Calculated properties

FeCo4Cu3 (space group Pmmm) | r2SCAN-L | density of states within about 0.2 eV of the Fermi level: 0.725 states/eV per atom | spin polarisation near the Fermi level: -56.26 % | largest spin moment on one atom: 2.715 μB